With r²SCAN molecular dynamics, we obtain for the recoil ejection of Al from the surface of initially clean Al(100) surface with F at a coverage of 0.8 × 10¹⁴ cm⁻² (single MD trajectory, 4.996 eV outward normal recoil of Al (8 Al-Al, 1 Al-F surface bonds, depth 1.16 Å below the top atom), cell area 1.27 nm², 0 K) a magnetisation integrated within the Al's atomic spheres at t = 81.45 fs of 0.00 Bohr magnetons, a magnetisation integrated within the Al's atomic spheres at t = 102.83 fs of 0.00 Bohr magnetons and a magnetisation integrated within the Al's atomic spheres at t = 125.72 fs of 0.10 Bohr magnetons.